Within r2SCAN+rVV10, wurtzite-type ZnS with magnesium substituted on 4.17% of the cation sites (zero pressure, one Zn46Mg2S48 SQS) is found to have an average Born dynamical charge of Zn transverse to the c axis of 1.92 e, a mean Born dynamical charge of Zn along [0001] or [001] (c axis) of 2.01 e, an average Born dynamical charge of Mg transverse to the c axis of 1.93 e, a mean Born dynamical charge of Mg along [0001] or [001] (c axis) of 2.05 e, an average Born dynamical charge of S transverse to the c axis of -1.92 e and a mean Born dynamical charge of S along [0001] or [001] (c axis) of -2.02 e.